* clean RuAl(110), C atom (in C4F3; bonded to F and 2 C, and to Ru of the surface) of reacted hexafluorobutadiene (split into 3 × F (on Al and Ru) and C4F3 (on Al and Ru)), surface coverage 1.00 nm⁻²: r2SCAN ΔSCF on r2SCAN+rVV10 geometries (remark: its lab check passed, but had no case like this; other products may be lower) core-level C 1s binding energy (from the Fermi level, calibrated to one measured line) 286.35 eV
* pristine β-Si3N4(0001), C atom (in C4H11NSi; bonded to 2 H and Si, and to Si of the surface) of reacted SiMe3(NMe2) (split into C4H11NSi (on N and Si), H (on N) and CH3 (on Si)), surface coverage 0.67 nm⁻²: r2SCAN ΔSCF on r2SCAN+rVV10 geometries (remark: its lab check passed, but had no case like this; the surface is metastable, as it has a lower form; other products may be lower) core-level C 1s binding energy (from the vacuum level of the adsorbate-free surface, calibrated to one measured line) 289.55 eV
* monoclinic HfO2(-111) hydroxylated to 2.3 bridged and 2.3 terminal OH groups/nm², C atom (bonded to 3 H and C; one of 2 alike) of intact adsorbed iPrOH, surface coverage 0.76 nm⁻²: HSE06 ΔSCF on r2SCAN+rVV10 geometries (remark: its lab check passed, but had no case like this) core-level C 1s binding energy (from the vacuum level of the adsorbate-free surface, calibrated to one measured line) 290.22 eV
* CH3-functionalized a-SiO2 with 4.1 Si-CH3 sites per nm², C atom (in C4F5; bonded to 3 C) of reacted hexafluorobutadiene (split into C5H3F5 (with CH3 from the slab, with no bond to the surface) and F (on Si)), surface coverage 0.69 nm⁻²: PBEsol ΔSCF on r2SCAN+rVV10 geometries (remark: its lab check passed, but had no case like this; one small patch, and a learned potential made the glass; other products may be lower) core-level C 1s binding energy (from the vacuum level of the adsorbate-free surface, calibrated to one measured line) 291.46 eV
* pristine Mo(110), C atom (bonded to 3 H and C; one of 2 alike) of intact adsorbed SiMe3(NEt2), surface coverage 0.89 nm⁻²: r2SCAN ΔSCF on r2SCAN+rVV10 geometries (remark: its lab check passed, but had no case like this; the hole is probably overscreened in this small cell; a charge-transfer final state, so the main line may lie higher) core-level C 1s binding energy (from the Fermi level, calibrated to one measured line) 285.58 eV
* amorphous Si2N2O with 1.7 NH2, 3.4 OH and 3.4 NH per nm², C atom (in C2H4O; bonded to H, O and C, and to N of the surface) of reacted MeCHO (turned into C2H6NO (with NH2 from the slab, on Si)), coverage 0.85 per nm²: r2SCAN ΔSCF on r2SCAN+rVV10 geometries (remark: its lab check passed, but had no case like this; one small patch, and a learned potential made the glass; the surface is metastable, as it has a lower form; other products may be lower) core-level C 1s binding energy (from the vacuum level of the adsorbate-free surface, calibrated to one measured line) 292.54 eV
* pristine Ru(0001), C atom (in C9H15Pt; bonded to H, 2 C and Pt, and to Ru of the surface; C-C 1.46 to 1.48 Å, C-Pt 2.41 Å, C-surface Ru 2.32 Å; one of 2 alike) of the adsorbed product of the step Pt(MeCp)Me3 → C9H15Pt* + H* (Pt(MeCp)Me3 dissociates at a C-H bond of the ring's methyl), surface coverage 0.99 nm⁻²: RPBE ΔSCF on r2SCAN+rVV10 geometries (remark: its lab check passed, but had no case like this; the product may have lower forms) core-level C 1s binding energy (from the Fermi level, calibrated to one measured line) 285.00 eV
* pristine Ir(111), C atom (in C9H15Pt; bonded to H, 2 C and Pt; one of 2 alike) of the adsorbed product of the step Pt(MeCp)Me3 → C9H15Pt* + H* (Pt(MeCp)Me3 dissociates at a C-H bond of the ring's methyl), surface coverage 0.98 nm⁻²: RPBE ΔSCF on r2SCAN+rVV10 geometries (remark: its lab check passed, but had no case like this; the product may have lower forms) core-level C 1s binding energy (from the Fermi level, calibrated to one measured line) 284.68 eV
* gaseous tetraethoxozirconium (Zr(OEt)4), C atom (bonded to 2 H, O and C; one of 4 alike), isolated, in vacuum: RPBE ΔSCF on r2SCAN+rVV10 geometries (remark: its lab check passed, but lacked some of these elements) core-level C 1s binding energy (from the vacuum level, calibrated to one measured line) 291.66 eV, core-level C 1s binding-energy shift (relative to C bonded to 4 H in gaseous CH4) 0.82 eV
* bare Pnma-NiSi(010) (shortest cell edge along b), C atom (bonded to O, and to Ni of the surface) of intact adsorbed CO, surface coverage 0.89 nm⁻²: PBEsol ΔSCF on r2SCAN+rVV10 geometries (remark: its lab check passed, but had no case like this; the thin slab distorts; the surface is metastable, as it has a lower form) core-level C 1s binding energy (from the Fermi level, calibrated to one measured line) 286.24 eV
* Si(111), with one H on each top Si atom, C atom (in CHF2; bonded to H and 2 F, and to Si of the surface) of reacted CF2 (turned into CHF2 (with H from the slab, on Si)), coverage 0.87 per nm²: HSE06 ΔSCF on r2SCAN+rVV10 geometries (remark: other products may be lower) core-level C 1s binding energy (from the vacuum level of the adsorbate-free surface, calibrated to one measured line) 293.17 eV
* hydroxylated (-111) surface of monoclinic ZrO2 with 4.5 bridging OH groups per nm², C atom (in C5H9O2; bonded to 3 H and C; one of 3 alike) of reacted tBuCOOH (split into C5H9O2 (on Zr) and H (on O)), surface coverage 0.75 nm⁻²: PBEsol ΔSCF on r2SCAN+rVV10 geometries (remark: its lab check passed, but had no case like this; other products may be lower) core-level C 1s binding energy (from the vacuum level of the adsorbate-free surface, calibrated to one measured line) 289.76 eV
* gaseous N,N'-dimethylacetamidine (HMe-amd), C atom (bonded to 3 H and C), isolated, in vacuum: PBEsol ΔSCF on r2SCAN+rVV10 geometries core-level C 1s binding energy (from the vacuum level, calibrated to one measured line) 290.91 eV, core-level C 1s binding-energy shift (relative to C bonded to 4 H in gaseous CH4) 0.07 eV
* gaseous bis(1-dimethylamino-2-methyl-2-propoxo)germanium (Ge(dmamp)2), C atom (bonded to O and 3 C; C-O 1.41 Å, C-C 1.53 to 1.56 Å), isolated, in vacuum: HSE06 ΔSCF on r2SCAN+rVV10 geometries core-level C 1s binding energy (from the vacuum level, calibrated to one measured line) 291.35 eV, core-level C 1s binding-energy shift (relative to C bonded to 4 H in gaseous CH4) 0.51 eV
* bare Pt(111), C atom (in C10H9Ru; bonded to 2 C and Ru, and to Pt of the surface) of the adsorbed product of the step RuCp2 → C10H9Ru* + H* (RuCp2 dissociates at a C-H bond of a ring), coverage 0.94 per nm²: r2SCAN ΔSCF on r2SCAN+rVV10 geometries (remark: its lab check passed, but had no case like this; the program warned about the relaxation's electronic state; the product may have lower forms) core-level C 1s binding energy (from the Fermi level, calibrated to one measured line) 284.26 eV
* pristine Cu(111), C atom (in CH3O; bonded to 3 H and O) of reacted Ge(OMe)4 (split into C3H9GeO3 (on Cu) and CH3O (on Cu)), surface coverage 1.14 nm⁻²: PBEsol ΔSCF on r2SCAN+rVV10 geometries (remark: its lab check passed, but had no case like this; other products may be lower) core-level C 1s binding energy (from the Fermi level, calibrated to one measured line) 285.72 eV
* Si0.5Ge0.5(100)-(2×1):H with one H per dimer atom, C atom (in C2H5; bonded to 3 H and C) of reacted ZnEt2 (split into C2H5Zn (on Ge) and C2H5 (on Si)), surface coverage 0.82 nm⁻²: HSE06 ΔSCF on r2SCAN+rVV10 geometries (remark: its lab check passed, but had no case like this; one random arrangement of the alloy; other products may be lower) core-level C 1s binding energy (from the vacuum level of the adsorbate-free surface, calibrated to one measured line) 289.73 eV
* clean anatase TiO2(101) surface, C atom (in C3H9Si; bonded to 3 H and Si; one of 3 alike) of reacted SiMe3Cl (split into C3H9Si (on O) and Cl (on Ti)), surface coverage 0.86 nm⁻²: HSE06 ΔSCF on r2SCAN+rVV10 geometries (remark: its lab check passed, but had no case like this; other products may be lower) core-level C 1s binding energy (from the vacuum level of the adsorbate-free surface, calibrated to one measured line) 289.37 eV
* amorphous Al2O3 with 7.2 OH groups/nm², C atom (bonded to H, O and 2 C) of intact adsorbed iPrOH, surface coverage 0.90 nm⁻²: r2SCAN ΔSCF on r2SCAN+rVV10 geometries (remark: one small patch, and a learned potential made the glass; the surface is metastable, as it has a lower form) core-level C 1s binding energy (from the vacuum level of the adsorbate-free surface, calibrated to one measured line) 292.55 eV
* pristine Pd(111), C atom (in C3H9Si; bonded to 3 H and Si; one of 3 alike) of the adsorbed product of the step SiMe3(NMe2) → SiMe3* + NMe2*, surface coverage 0.95 nm⁻²: r2SCAN ΔSCF on r2SCAN+rVV10 geometries (remark: its lab check passed, but had no case like this; the product may have lower forms) core-level C 1s binding energy (from the Fermi level, calibrated to one measured line) 283.39 eV
* bare Co(0001), C atom (bonded to H, O and C, and to Co of the surface) of intact adsorbed MeCHO, coverage 1.19 per nm²: PBEsol ΔSCF on r2SCAN+rVV10 geometries core-level C 1s binding energy (from the Fermi level, calibrated to one measured line) 284.97 eV
* amorphous InGaZnO4 with 6.9 OH per nm², C atom (in C6H18N3Ti; bonded to 3 H and N; one of 6 alike) of the adsorbed product of the step O-H* + Ti(NMe2)4 → O-Ti(NMe2)3* + HNMe2, coverage 0.86 per nm²: r2SCAN ΔSCF on r2SCAN+rVV10 geometries (remark: its lab check passed, but had no case like this; one small patch, and a learned potential made the glass; the surface is metastable, as it has a lower form; the product may have lower forms) core-level C 1s binding energy (from the vacuum level of the adsorbate-free surface, calibrated to one measured line) 290.22 eV
* gaseous N,N'-diisopropylacetamidine (HiPr-amd), C atom (bonded to H, N and 2 C; C-N 1.45 Å, C-C 1.52 to 1.53 Å), isolated, in vacuum: HSE06 ΔSCF on r2SCAN+rVV10 geometries core-level C 1s binding energy (from the vacuum level, calibrated to one measured line) 290.83 eV, core-level C 1s binding-energy shift (relative to C bonded to 4 H in gaseous CH4) -0.01 eV
* bare β-Ga2O3(010), C atom (in C2H6N; bonded to 3 H and N; one of 2 alike) of the adsorbed product of the step SiMe3(NMe2) → SiMe3* + NMe2*, coverage 0.73 per nm²: HSE06 ΔSCF on r2SCAN+rVV10 geometries (remark: its lab check passed, but had no case like this; the surface is metastable, as it has a lower form; the product may have lower forms) core-level C 1s binding energy (from the vacuum level of the adsorbate-free surface, calibrated to one measured line) 291.12 eV